formula; functional; remark; adatom–surface atom exchange barrier, Eex [eV]
single Mo adatom on 1 ML pseudomorphic Zn/Cu(100); DFT (PBEsol); "not checked against measurements; the adatom is metastable, as it's lower once it enters or rearranges the surface; the adatom is partly embedded, or the surface buckles under it; probably depends on the cell's size; the added element's arrangement is assumed"; 0.532